Computed values

Q: What does DFT (PBEsol) give for the rearranged configuration of N initially on the Pt site in Pt2Si [No. 139] (remark: not checked against measurements; a host atom left its site as it relaxed)?
A: The ΔE_f relative to the most stable N site (Pt-rich limit set by E_f = 0 for a native defect) is 0.25 eV, the ΔE_f relative to the most stable N site (Si-rich limit set by E_f = 0 for a native defect) is 0.00 eV and the relative formation energy of N (most stable site = 0) at chemical potentials midway between the two limits is 0.00 eV.

Task: estimate the DFT (PBEsol) result for interstitial nitrogen in HfSi2 [No. 63] (remark: not checked against measurements).
Answer: ΔE_f relative to the most stable N site (Hf-rich limit set by E_f = 0 for a native defect) 0.73 eV, ΔE_f relative to the most stable N site (Si-rich limit set by E_f = 0 for a native defect) 1.21 eV and relative formation energy of N (most stable site = 0) at chemical potentials midway between the two limits 0.12 eV

Task: estimate the r2SCAN meta-GGA result for interstitial nitrogen complexed with a vacant aluminum site in PdAl [No. 198] (remark: not checked against measurements).
Answer: ΔE_f relative to the most stable N site (Pd-rich limit set by E_f = 0 for a native defect) 0.54 eV, ΔE_f relative to the most stable N site (Al-rich limit set by E_f = 0 for a native defect) 2.36 eV and relative formation energy of N (most stable site = 0) at chemical potentials midway between the two limits 1.33 eV

Task: estimate the RPBE result for interstitial nitrogen complexed with a vacant titanium site in Al3Ti [No. 139] (D0_22 structure) (remark: not checked against measurements).
Answer: ΔE_f relative to the most stable N site (Al-rich limit set by E_f = 0 for a native defect) 0.34 eV, ΔE_f relative to the most stable N site (Ti-rich limit set by E_f = 0 for a native defect) 2.14 eV and relative formation energy of N (most stable site = 0) at chemical potentials midway between the two limits 1.24 eV

Task: estimate the RPBE result for interstitial nitrogen complexed with a vacant ruthenium site in Ru2Si [No. 62] (V_Ru on 4c, nearest neighbor of the site Si at 2.45 Å) (remark: not checked against measurements).
Answer: ΔE_f relative to the most stable N site (Ru-rich limit set by E_f = 0 for a native defect) 0.88 eV, ΔE_f relative to the most stable N site (Si-rich limit set by E_f = 0 for a native defect) 0.22 eV and relative formation energy of N (most stable site = 0) at chemical potentials midway between the two limits 0.55 eV

Q: What does DFT (PBEsol) give for interstitial N next to a vacancy of Al in AuAl [P21/m] (vacancy on the 2e Al site whose nearest neighbor is Au at 2.59 Å, in a hole beside the vacant site, cell with β = 92°) (remark: not checked against measurements; a lower pair with a displaced host atom isn't counted; only metastable, as the same atoms are lower as a pair)?
A: The ΔE_f relative to the most stable N site (Au-rich limit set by E_f = 0 for a native defect) is 1.12 eV, the ΔE_f relative to the most stable N site (Al-rich limit set by E_f = 0 for a native defect) is 3.03 eV and the relative formation energy of N (most stable site = 0) at chemical potentials midway between the two limits is 2.08 eV.